Calculations on ordered Na0.75Li0.25H (Pm-3m, #221) with r2SCAN (remark: doubtful: the cell and its end members may not have kept one structure) yield an E_mix (ref. NaH and LiH, both Fm-3m) of 38.29 meV per atom.
With PBE, we obtain for NaLiH2 (P4/mmm) (remark: doubtful: the cell and its end members may not have kept one structure) an E_mix (ref. NaH and LiH, both Fm-3m) of 66.50 meV per atom.